r2SCAN+SOC predicts that a P atom occupying a C lattice site (next to 3 Hf and 3 Zr) in Hf₂Zr₃C₂N₃ (R3m) (on 1 of 8 sublattice sites) has a DOS near EF (about ±0.4 eV) of 0.241 states/eV per atom. GGA-PBEsol gives Zr₇SnNb₂C₄N₆ (P1) (dopants on nearby sites) a DOS near EF (about ±0.4 eV) of 0.278 states/eV per atom. HSE gives a Cu atom occupying a Ru lattice site in SrRu₂GeAs (I4mm) (on 1 of 10 sublattice sites) a DOS near EF (about ±0.4 eV) of 0.277 states/eV per atom. GGA-PBEsol gives neutral antisite Pd on the Sn sublattice (site 3 of 3) in Sr₂Pd₃InSn₄ (P-4m2) (30-atom simulation cell) a DOS near EF (about ±0.4 eV) of 0.466 states/eV per atom. HSE predicts that A15 Ta3Au (Pm-3n) has a DOS near EF (about ±0.4 eV) of 0.906 states/eV per atom. r²SCAN predicts that a Zn atom occupying a Ni lattice site (6-fold site) in GdNi₇O₁₂ (Im-3) (on 1 of 14 sublattice sites) has a DOS near EF (about ±0.4 eV) of 0.282 states/eV per atom, a spin polarization near the Fermi level of -5.58 %, a total magnetic moment per cell of 25.91 Bohr magnetons and a largest local magnetic moment (spin contribution) of 6.754 Bohr magnetons. HSE gives Ga substituting for Al (11-fold site) in CrPt2Al4 (C2/m) (1 in 24) a DOS near EF (about ±0.4 eV) of 0.154 states/eV per atom, a total magnetic moment per cell of 0.015 Bohr magnetons and a largest local magnetic moment (spin contribution) of 3.564 Bohr magnetons. GGA-PBEsol gives Hg substituting for Al in Ru2FeAl (P4/mmm) (1 in 8) a DOS near EF (about ±0.4 eV) of 0.783 states/eV per atom, a spin polarization near the Fermi level of -1.04 %, a total magnetic moment per cell of 23.3 Bohr magnetons and a largest local magnetic moment (spin contribution) of 2.598 Bohr magnetons.